compound & case & method & remark & d_max(Al-H) within the adsorbate [Å] \\
\hline
AlH3(N(CH3)3) adsorbed on Al/Ir-terminated IrAl(110) precovered with 6.8 Cl per nm² & 1.02 nm² cell & rev-vdW-DF2 & it may split as it lands & 1.94 \\